{"compound": "pyridine adsorbed on hydroxylated α-Al2O3(0001), with 15.3 bridging OH per nm²", "system": "molecular adsorption, coverage 0.73 nm⁻²", "method": "r2SCAN+rVV10", "surface deformation energy [eV]": 0.05, "molecular deformation energy on adsorption [eV]": 0.01, "interaction energy of the deformed adsorbate and surface [eV]": -0.69, "nonlocal dispersion component of E_ads [eV]": -0.31}
{"compound": "one Cr atom on a free-standing 1H-MoTe₂ sheet with an O impurity on one Te site of the upper surface", "method": "rev-vdW-DF2 on r2SCAN+rVV10 geometries", "remark": "not checked against measurements; assumes that the spin changes freely", "Eb for penetration through the sheet, from the most stable site [eV]": 1.59}
{"compound": "fluorinated m-HfO₂(-111) slab with 18.3 F atoms per nm² of surface", "system": "C atom (bonded to 3 H and C; one of 2 alike) of intact adsorbed acetylacetone (enol), at a coverage of 0.76/nm²", "method": "HSE06 ΔSCF on r2SCAN+rVV10 geometries", "remark": "not checked against measurements; the surface is metastable, as it has a lower form; a bond of the surface opens", "ΔBE(C 1s) vs. C bonded to 3 H and C in Hacac(g) (heavy neighbor at 1.50 Å) [eV]": 1.49}
{"compound": "α-quartz SiO2", "space_group": "P3221", "system": "N on O's site next to P on Si's site, charge +1, C1 symmetry, atom: the defect's P, with 3 O and 1 N as neighbours", "method": "r²SCAN", "largest principal self-force constant with all other atoms frozen [eV/Å²]": 64.7, "self-force constant along the middle principal axis with the rest of the lattice frozen [eV/Å²]": 60.7, "lowest eigenvalue of the single-atom Hessian (all other atoms frozen) [eV/Å²]": 53.9}